Computed values

r²SCAN+rVV10 run on BaS5Zn4 (space group P213, cubic) finished: total magnetic moment per atom = 0.00 μB/atom
r²SCAN+rVV10 run on Al5BiMg3Te9 (space group P1, triclinic) finished: ΔEf = -0.61 eV atom⁻¹
r²SCAN+rVV10 run on In2Mg5 (space group Ibam, orthorhombic) finished: atomic volume = 22.7 Å³/atom
HSE06+D3 run on AgCs2CuSTe (space group P2/m, monoclinic) finished: ΔEf = -0.72 eV atom⁻¹